Simulation summary

When Nb segregated at the Σ5 (310)[001] symmetric tilt grain boundary in fcc Ir (solute on the Ir site 2.9 Å away from the interface plane, boundary area of 0.94 nm² per solute atom) is calculated with r2SCAN (remark: this method missed its lab check), the segregation energy from a substitutional site in bulk Ir (negative if bound) is 0.11 eV.